ZnMn2Se4 (Fd-3m): calculated and measured properties

### Lattice constant a
| source | value | notes |
|---|---|---|
| PBEsol | 10.45 Å | calculated |
| PBE | 10.69 Å | calculated |
| expt. | 10.9 Å | spinel |